First-principles data

* the gas-phase ligand exchange Ir(CH3)3F3 + Al(CH3)3 → Ir(CH3)4F2 + Al(CH3)2F: ωB97X-D3(BJ) R_Ir–F (reacting bond in reactant 1) 1.91 Å, MBO(Ir–F) for the reacting bond in the first reactant 0.80, Hirshfeld stockholder charge of the first reactant's iridium atom 0.53 e, length of the aluminum–carbon bond that reacts in the second reactant 1.96 Å, MBO of the reacting Al–C bond in reactant 2 1.05, Al Hirshfeld charge (reactant 2) 0.59 e